DFT results

an extra O atom in amorphous Mo36Si18N46, in one cell, at the highest saddle of the easiest endless path, with nearby atoms Mo 1.91, Mo 1.98, Mo 2.03, Mo 2.04 Å away, without zero-point energy by RPBE on rescaled r2SCAN geometries (remark: not checked against measurements; the glass itself settled at a saddle, which makes this unsure; for H in metallic glasses such barriers are mostly above the measured ones; a learned potential made the glass) → activation energy of permeation (per atom, from triplet O2 gas) 0.16 eV
one sulfur atom introduced into the amorphous WN structure, mean of the supercells, without zero-point correction by DFT (r2SCAN) (remark: not checked against measurements; an unconverged hop may be higher; for H in metallic glasses such barriers are mostly above the measured ones; a learned potential made the glass) → activation energy of permeation (per atom, from triplet S2 gas) 3.97 eV